First-principles data

CoAuF6 (P-1), (111) surface, ending in F (out of CoAuF2) over half a plane of F, half a plane of F, CoAuF (out of CoAuF2) and 2 F, from the bulk band edges | r²SCAN+U+rVV10 | electron affinity 7.85 eV